Computed values

A neutral missing Mo atom (site 1 of 2) in TiMo₂Se₆ [#156] (36 atoms per supercell, pure elements as reference) was studied in r²SCAN (remark: doubtful: it includes the strain energy of another functional's geometry), where its formation energy E_f equals 5.48 eV.
A neutral Mg-on-Pd antisite in Mg₃Pd₂AuGa₃ [#189] (27 atoms per supercell, pure elements as reference) was studied in SevenNet-0 (machine-learned potential), where its formation energy E_f equals 1.48 eV.
A neutral Zn-on-La antisite in CaLa₂Zn₃ [#123] (24 atoms per supercell, pure elements as reference) was studied in r²SCAN+SOC (remark: doubtful: it includes the strain energy of another functional's geometry), where its formation energy E_f equals 0.93 eV.
A neutral missing Se atom (5-fold site) in Co₉Se₈ [#139] (34-atom cell, Co-rich growth conditions) was studied in PBEsol, where its formation energy E_f equals 4.26 eV.
Within HSE06, a neutral Ca vacancy in K2Ca2PAs [P4mm] (24-atom cell, from the pure elements) (remark: doubtful: it includes the strain energy of another functional's geometry) is found to have a formation energy E_f of 4.40 eV.
A neutral Cd self-interstitial in CsScCdCl₆ [#149] (27 atoms per supercell, pure elements as reference) was studied in MACE-MPA-0+D3(BJ) (machine-learned potential), where its formation energy E_f equals 1.19 eV.
A neutral missing Ga atom in AgCu₂GaS₄ [#31] (32 atoms per supercell, pure elements as reference) was studied in r²SCAN, where its formation energy E_f equals 3.87 eV.
Within HSE06, a neutral Cu-on-In antisite in Pd4Cu3In2 [C2/m] (36-atom cell, from the pure elements) (remark: doubtful: it includes the strain energy of another functional's geometry) is found to have a formation energy E_f of 1.30 eV.